Formula & Symmetry & Functional & Remark & Hole mass (harmonic mean over directions) [m_e] \\
\hline
BaSrScNbO$_{6}$ & #146 & SOGGA & doubtful & 2.559 \\